K2AuBi (Cmcm, #63)
functional: r2SCAN meta-GGA
theoretical electronic band gap: 1.23 eV